Calculated properties

Compound & Symmetry & System & Theory & Remark & Result \\
\hline
TiGa$_{2}$ & - & (001) surface slab, approximately 12 Å thick, with In on the outermost Ga sites & DFT-r2SCAN & - & computed VBM–CBM gap 0.00 eV \\
TaMo$_{10}$ & C2/m & neutral Mo vacancy (VMo) (site 4 of 5), supercell size: 33 atoms & DFT-r2SCAN & - & average DOS within approximately ±0.4 eV of the Fermi level 0.602 states/eV per atom \\
Fe$_{2}$RhAu & I4/mmm & (100) surface plane, 7.6 Å thick & DFT-PBEsol & - & work function φ 4.86 eV \\
TaNbCu2Al2 & Amm2 & neutral Cu vacancy (site 3 of 3), 36-atom cell & DFT-PBEsol & doubtful: the average over energy may be far from the value at the Fermi level itself, and can even change the other way & average DOS within approximately ±0.4 eV of the Fermi level 0.727 states/eV per atom \\